1. substitutional S on the O site near the interface of amorphous HfO2 on monolayer MoS2, 3-coordinated site (all Hf) in amorphous HfO2, 1.2 Å away from interface 1: HSE06+D3(BJ) (remark: one site in one model; the glass itself may hold the carrier; includes a wider rearrangement of the stack; not converged with the cell's size; this method missed its lab check; includes rebonding) vertical level above valence band of monolayer MoS2 (charge +6 to +5) 1.30 eV, relaxation energy after the vertical transition (charge +6 to +5) 1.12 eV, mass-weighted displacement ΔQ between the charge states (+6/+5) 7.2 amu^½ Å